RP-type layered perovskite Sr₃Sn₂O₇, stress-free, space group Cmc21, the ideal Ruddlesden-Popper cell's axes a ≤ b by PBEsol (remark: not checked against measurements) -> polar displacement parallel to a averaged over tin sites 0.007 Å, mean polar displacement Δ_Sn along b 0.007 Å, avg. Sn polar shift ∥ c 0.000 Å, P_ion (formal charges) 3.9 μC cm⁻²